- Ca(allyl)(g) + e⁻ → Ca(g) + allyl⁻(g): CCSD(T)//ωB97X-D3(BJ) (remark: not checked against measurements) thermodynamic threshold energy at 0 K 1.06 eV
- gas-phase dissociative ionization e⁻ + Cu(acac)(C2H4) → Cu(acac)⁺ + C2H4 + 2 e⁻, acac: acetylacetonato: r2SCAN-D4//ωB97X-D3(BJ) (remark: not checked against measurements; the double hybrid and the other functionals disagree) thermodynamic threshold energy at 0 K 9.27 eV
- Cl atom elimination from RuHCl2 upon gas-phase electron capture to leave the RuHCl⁻ anion: ωB97M-V//ωB97X-D3(BJ) (remark: not checked against measurements) thermodynamic threshold energy at 0 K 1.45 eV
- gas-phase negative ion formation via e⁻ + GeH3(SiH3) → GeH2(SiH3) + H⁻: r2SCAN-D4//ωB97X-D3(BJ) (remark: not checked against measurements) thermodynamic threshold energy at 0 K 2.67 eV
- the gas-phase ion-pair formation e⁻ + SiF(OMe) → SiF⁺ + OCH3⁻ + e⁻: ωB97M-V//ωB97X-D3(BJ) (remark: not checked against measurements) thermodynamic threshold energy at 0 K 10.69 eV
- gas-phase dissociative electron attachment e⁻ + C2H3F → CHF=CH⁻ + H, parent molecule: fluoroethylene: r2SCAN-D4//ωB97X-D3(BJ) (remark: not checked against measurements) thermodynamic threshold energy at 0 K 3.30 eV
- the gas-phase ion-pair formation e⁻ + InF3(NCMe) → InF2(NCMe)⁺ + F⁻ + e⁻, NCMe: acetonitrile: r2SCAN-D4//ωB97X-D3(BJ) (remark: not checked against measurements) thermodynamic threshold energy at 0 K 8.61 eV
- gas-phase reaction e + SiOCl2 → SiOCl + Cl⁺ + 2e: r2SCAN-D4//ωB97X-D3(BJ) (remark: not checked against measurements) thermodynamic threshold energy at 0 K 17.26 eV
- gas-phase ion-pair formation e⁻ + SnCl2(PMe3) → SnCl2⁻ + PMe3⁺ + e⁻: PBE0-D3(BJ)//ωB97X-D3(BJ) (remark: not checked against measurements) thermodynamic threshold energy at 0 K 7.18 eV
- gas-phase ion-pair formation e⁻ + MoO2MeCl → Mo(O)MeCl⁺ + O⁻ + e⁻: PBE0-D3(BJ)//ωB97X-D3(BJ) (remark: not checked against measurements) thermodynamic threshold energy at 0 K 13.22 eV
- gas-phase dissociative ionization e⁻ + MnCp(NH2) → MnCp⁺ + NH2 + 2 e⁻: B2GP-PLYP-D3(BJ)//ωB97X-D3(BJ) (remark: not checked against measurements) thermodynamic threshold energy at 0 K 9.98 eV
- gas-phase electron-impact dissociative ionization e + SiCl2(NCO) → SiCl2⁺ + NCO + 2e: CCSD(T)//ωB97X-D3(BJ) (remark: not checked against measurements) thermodynamic threshold energy at 0 K 12.76 eV
- gas-phase ion-pair formation e⁻ + ZnMeI → ZnMe⁺ + I⁻ + e⁻: PBE0-D3(BJ)//ωB97X-D3(BJ) (remark: not checked against measurements) thermodynamic threshold energy at 0 K 7.80 eV
- the gas-phase dissociative ionization e⁻ + GaMe2(iPr) → GaMe(iPr) + CH3⁺ + 2 e⁻: CCSD(T)//ωB97X-D3(BJ) (remark: not checked against measurements) thermodynamic threshold energy at 0 K 13.04 eV
- the gas-phase dissociative electron attachment e⁻ + Al(Me-amd) → Al + Me-amd⁻, Me-amd: N,N'-dimethylacetamidinato: CCSD(T)//ωB97X-D3(BJ) (remark: not checked against measurements) thermodynamic threshold energy at 0 K 2.66 eV
- gas-phase reaction e + FeCl(CO)3 → Fe(CO)3 + Cl⁺ + 2e: PBE0-D3(BJ)//ωB97X-D3(BJ) (remark: not checked against measurements; a ground state's spin is unsure) thermodynamic threshold energy at 0 K 16.44 eV
- the gas-phase dissociative ionization e⁻ + SiMe3(NEtMe) → SiMe3⁺ + NEtMe + 2 e⁻: r2SCAN-D4//ωB97X-D3(BJ) (remark: not checked against measurements) thermodynamic threshold energy at 0 K 9.95 eV
- gas-phase dissociative ionization e⁻ + PMe2(NHMe) → PMe2⁺ + NHMe + 2 e⁻: r2SCAN-D4//ωB97X-D3(BJ) (remark: not checked against measurements) thermodynamic threshold energy at 0 K 10.93 eV
- the gas-phase dissociative electron attachment e⁻ + Ta(NtBu)Cl3 → TaCl3 + NtBu⁻: ωB97M-V//ωB97X-D3(BJ) (remark: not checked against measurements; a ground state's spin is unsure; spin-contaminated) thermodynamic threshold energy at 0 K 5.77 eV
- gas-phase ion-pair formation e⁻ + Rh(OMe)2 → Rh(OMe)⁺ (rearranged) + OCH3⁻ + e⁻: B2GP-PLYP-D3(BJ)//ωB97X-D3(BJ) (remark: not checked against measurements) thermodynamic threshold energy at 0 K 8.58 eV
- the gas-phase ion-pair formation e⁻ + Zr(NMe2) → Zr⁺ + NMe2⁻ + e⁻: CCSD(T)//ωB97X-D3(BJ) (remark: not checked against measurements; a ground state's spin is unsure; an atom's spin-orbit lowering may be too small) thermodynamic threshold energy at 0 K 9.74 eV
- gas-phase dissociative ionization e⁻ + SnMe3(OPh) → SnMe3⁺ + OPh + 2 e⁻: ωB97M-V//ωB97X-D3(BJ) (remark: not checked against measurements) thermodynamic threshold energy at 0 K 9.25 eV
- the gas-phase dissociative electron attachment e⁻ + SiCl(NHMe) → SiCl⁻ + NHMe: CCSD(T)//ωB97X-D3(BJ) (remark: not checked against measurements) thermodynamic threshold energy at 0 K 3.08 eV
- Br⁻ + WBr4⁺ ion-pair channel of gas-phase WBr5 under electron impact: B2GP-PLYP-D3(BJ)//ωB97X-D3(BJ) (remark: not checked against measurements) thermodynamic threshold energy at 0 K 6.63 eV